Simulation summary

At the r²SCAN+SOC level, Sn2O3 (C2/m) shows an intrinsic carrier concentration n_i at T = 900 K of 1.1e+16 per cm³. According to r²SCAN+SOC, YP5 (P2_1/m) (remark: The undoped crystal's own electrons and holes change the coefficient by 10 μV/K or more up to 10¹⁹ per cm³ at 600 K and up to 10²⁰ at 900 K, and the second set's often at heavier doping and lower temperature too. Those values, of which some even have their sign reversed, hang on the gap, and on giving electrons and holes the same relaxation time. r2SCAN usually makes a gap too narrow. HSE06 gives these bands a gap of 0.70 eV) has an intrinsic carrier concentration n_i at room temperature of 2.5e+16 per cm³, an intrinsic carrier concentration n_i at T = 600 K of 1.8e+18 per cm³ and an intrinsic carrier concentration n_i at T = 900 K of 1.1e+19 per cm³. According to r²SCAN+SOC, Ti3AlC2 (P63/mmc) (remark: The undoped crystal's own electrons and holes change the coefficient by 10 μV/K or more up to 10²¹ per cm³ at 300 K, up to 10²¹ at 600 K and up to 10²¹ at 900 K, and the second set's often at heavier doping and lower temperature too. Those values hang on the overlap, and on giving electrons and holes the same relaxation time. r2SCAN can close a real gap. HSE06 gives these bands no gap) has an intrinsic carrier concentration n_i at room temperature of 7.9e+21 per cm³, an intrinsic carrier concentration n_i at T = 600 K of 7.9e+21 per cm³ and an intrinsic carrier concentration n_i at T = 900 K of 8e+21 per cm³. According to r²SCAN+SOC, InAsS3 (Cmc2_1) (remark: The undoped crystal's own electrons and holes change the coefficient by 10 μV/K or more up to 10¹⁸ per cm³ at 900 K, and the second set's often at heavier doping and lower temperature too. Those values hang on the gap, and on giving electrons and holes the same relaxation time. r2SCAN usually makes a gap too narrow. HSE06 gives these bands a gap of 1.48 eV) has an intrinsic carrier concentration n_i at T = 600 K of 1.9e+15 per cm³ and an intrinsic carrier concentration n_i at T = 900 K of 1.4e+17 per cm³. According to HSE06+SOC, GeRuS (Pmn2_1) has an intrinsic carrier concentration n_i at T = 900 K of 6.9e+16 per cm³. At the r²SCAN+SOC level, hexagonal-diamond Ge (remark: The undoped crystal's own electrons and holes change the coefficient by 10 μV/K or more up to 10¹⁹ per cm³ at 300 K, up to 10¹⁹ at 600 K and up to 10²⁰ at 900 K, and the second set's often at heavier doping and lower temperature too. Those values, of which some even have their sign reversed, hang on the gap, and on giving electrons and holes the same relaxation time. r2SCAN can close a real gap. HSE06 gives these bands a gap of 0.29 eV) shows an intrinsic carrier concentration n_i at room temperature of 1.5e+18 per cm³, an intrinsic carrier concentration n_i at T = 600 K of 6.3e+18 per cm³ and an intrinsic carrier concentration n_i at T = 900 K of 1.7e+19 per cm³. According to r²SCAN+SOC, Cd2Si2AsP3 (C2) has an intrinsic carrier concentration n_i at T = 900 K of 4.3e+15 per cm³. According to r²SCAN+SOC, Ag2HgI4 (I-4) has an intrinsic carrier concentration n_i at T = 900 K of 1.2e+16 per cm³. According to r²SCAN+SOC, AgGaTeSe (I2_12_12_1) (remark: The undoped crystal's own electrons and holes change the coefficient by 10 μV/K or more up to 10¹⁸ per cm³ at 900 K, and the second set's often at heavier doping and lower temperature too. Those values hang on the gap, and on giving electrons and holes the same relaxation time. r2SCAN usually makes a gap too narrow. HSE06 gives these bands a gap of 1.18 eV) has an intrinsic carrier concentration n_i at T = 600 K of 1.1e+16 per cm³ and an intrinsic carrier concentration n_i at T = 900 K of 2.5e+17 per cm³. At the r²SCAN+SOC level, BaSr2AsN (P4/mmm) (remark: The undoped crystal's own electrons and holes change the coefficient by 10 μV/K or more up to 10¹⁹ per cm³ at 300 K, up to 10²⁰ at 600 K and up to 10²⁰ at 900 K, and the second set's often at heavier doping and lower temperature too. Those values, of which some even have their sign reversed, hang on the gap, and on giving electrons and holes the same relaxation time. r2SCAN usually makes a gap too narrow. HSE06 gives these bands a gap of 0.50 eV) shows an intrinsic carrier concentration n_i at room temperature of 1.5e+18 per cm³, an intrinsic carrier concentration n_i at T = 600 K of 1.1e+19 per cm³ and an intrinsic carrier concentration n_i at T = 900 K of 3.2e+19 per cm³. At the HSE06+SOC level, Cu3AsO4 (P-43m) shows an intrinsic carrier concentration n_i at room temperature of 4e+16 per cm³, an intrinsic carrier concentration n_i at T = 600 K of 3.8e+18 per cm³ and an intrinsic carrier concentration n_i at T = 900 K of 2.2e+19 per cm³. According to r²SCAN+SOC, Ag2CuAsSe4 (I-4) (remark: The undoped crystal's own electrons and holes change the coefficient by 10 μV/K or more up to 10¹⁹ per cm³ at 300 K, up to 10²⁰ at 600 K and up to 10²⁰ at 900 K, and the second set's often at heavier doping and lower temperature too. Those values, of which some even have their sign reversed, hang on the gap, and on giving electrons and holes the same relaxation time. r2SCAN can close a real gap. HSE06 gives these bands a gap of 0.41 eV) has an intrinsic carrier concentration n_i at room temperature of 3e+18 per cm³, an intrinsic carrier concentration n_i at T = 600 K of 2.3e+19 per cm³ and an intrinsic carrier concentration n_i at T = 900 K of 7.4e+19 per cm³. According to HSE06+SOC, Cu3TaTe4 (P-43m) has an intrinsic carrier concentration n_i at T = 900 K of 9e+15 per cm³. At the r²SCAN+SOC level, rock-salt PbSe (remark: The undoped crystal's own electrons and holes change the coefficient by 10 μV/K or more up to 10¹⁸ per cm³ at 300 K, up to 10¹⁹ at 600 K and up to 10²⁰ at 900 K, and the second set's often at heavier doping and lower temperature too. Those values hang on the gap, and on giving electrons and holes the same relaxation time. r2SCAN usually makes a gap too narrow. HSE06 gives these bands a gap of 0.14 eV) shows an intrinsic carrier concentration n_i at room temperature of 3.4e+17 per cm³, an intrinsic carrier concentration n_i at T = 600 K of 2.9e+18 per cm³ and an intrinsic carrier concentration n_i at T = 900 K of 1.1e+19 per cm³. At the HSE06+SOC level, LaCuTeS (P21/c) shows an intrinsic carrier concentration n_i at T = 600 K of 6.2e+15 per cm³ and an intrinsic carrier concentration n_i at T = 900 K of 2.2e+17 per cm³. According to HSE06+SOC, ordered Cd0.875Zn0.125Te (F-43m) has an intrinsic carrier concentration n_i at T = 900 K of 4.6e+15 per cm³.